{"formula": "RbLiZnSe2", "sg": "I-4m2", "xc": "r²SCAN", "remark": "doubtful", "directionally averaged hole effective mass (harmonic mean) [m_0]": 0.677}
{"formula": "ordered Al0.25Ga0.75SF", "sg": "P3m1", "xc": "HSE06+D3(BJ)", "computed minimum direct band gap [eV]": 4.839}
{"formula": "InGa5P5Sb", "sg": "P3m1", "case": "at the lattice parameters of InGa5As5Sb", "xc": "r²SCAN", "nearest-neighbor distance averaged over all atoms [Å]": 2.472, "average distance from the P site to its 4 nearest neighbors [Å]": 2.501}
{"formula": "YHfTaO6", "sg": "P4_2nm", "xc": "GGA-PBEsol", "bulk elastic modulus [GPa]": 204}